{"compound": "B–O bond breaking by OH⁻(aq) in the B(OH)2-OSi(OH)3 cluster model of borosilicate glass", "system": "1 additional explicit water molecule(s), etchant 1 mol/L, associative pathway", "method": "r²SCAN-D4/SMD//B3LYP-D4", "remark": "this method missed its lab check; the change with temperature is unreliable; with so few waters the barrier may be far off", "decadic logarithm of the Eyring–Polanyi rate per bond in s⁻¹ at 80 °C with etchant at 1 mol dm⁻³": 6.0}
{"compound": "the aqueous cleavage of the Si-N bond of SiF3-N(SiH3)2 (a cluster model of silicon nitride) by acid hydrolysis with H3O⁺", "system": "1 further explicit water, etchant at 1 mol/L, associative path", "method": "LC-ωPBE-D3(BJ)/SMD//B3LYP-D4", "remark": "this method missed its lab check; the change with temperature is unreliable; with so few waters the barrier may be far off; ωB97M-V's Si-N barriers are far below those from measured etch rates", "decadic logarithm of the Eyring–Polanyi rate per bond in s⁻¹ at 80 °C with etchant at 1 mol dm⁻³": -1.8, "decadic logarithm of the Eyring–Polanyi rate per bond in s⁻¹ at 160 °C with etchant at 1 mol dm⁻³": -0.5}